First-principles data

compound & system & theory & remark & mean Br-Hf ICOHP for added Br bonded to 1 Hf [eV] & ICOBI-derived mean bond order of Br–Hf bonds formed by added Br having 1 Hf in the first coordination shell \\
\hline
initially bare HfO$_{2}$($\bar{1}$11) (monoclinic phase) + 5.3 HBr/nm² adsorbed & A = 1.31 nm² per surface cell & r2SCAN+rVV10 & a rebuilt layer, which a real surface needn't reach; from a provisional projection & -3.31 & 0.58 \\